First-principles data

| Formula | Symmetry | Case | Method | Result |
|---|---|---|---|---|
| Ta5Ga3 | I4/mcm | Ga and Ta on each other's sites, charge: 0 | DFT-r2SCAN | energy required to interchange two atoms on nearby lattice sites 2.44 eV |
| PtSi3P2 | P1, No. 1 | - | DFT-r2SCAN | theoretical bandgap energy 0.71 eV |
| Li4GeO4 (lithium orthogermanate) | Cmcm, No. 63 | Fe replacing Li, site 8g at 0.15 0.27 0.25 | DD-RSH-CAM | (2+/1+) charge transition level above the VBM 3.33 eV; (2+/1+) charge transition level below the CBM 5.33 eV; (1+/0) charge transition level above the VBM 7.35 eV; (1+/0) charge transition level below the CBM 1.31 eV; (0/2-) charge transition level above the VBM 7.97 eV; (0/2-) charge transition level below the CBM 0.68 eV |
| InSn2SbSe5 | Cmc21, No. 36 | - | r2SCAN+rVV10 | E_f -0.45 eV per atom |